{"compound": "(0001) slab in vacuum with 7 cation layers cleaved from bulk wurtzite ZnO (space group P6_3mc)", "system": "2×2 cell, with 2 × (OH⁻ added on the positive face and H⁺ added on the negative face), doped with 2 N for O and 1 O vacancy per 36 Å² cell, dopants in the outermost cation layer at the polarization's positive face", "method": "r²SCAN+rVV10", "remark": "not checked against measurements", "dopant-induced mean bond-vector change of cation layer 7 (layers counted from the polarization's positive face) [Å]": 0.00}